Computed values

Within r2SCAN with HSE06 band edges, Ta on Si's site in Si2ON2 (Cmc21) (in the growth that favours it most, with chemical potentials relative to the elements of -1.46 eV for Ta and -1.41 eV for Si) (remark: not converged with the cell's size; not checked against measurements) is found to have a defect formation energy of the +1 charge state for E<sub>F</sub> at the valence band edge of -0.85 eV, a defect formation energy of the 0 charge state for E<sub>F</sub> at the valence band edge of 3.00 eV, a defect formation energy of the -1 charge state for E<sub>F</sub> at the valence band edge of 8.35 eV, a defect formation energy of the -2 charge state for E<sub>F</sub> at the valence band edge of 13.19 eV and a defect formation enthalpy with the Fermi energy at midgap of 2.45 eV.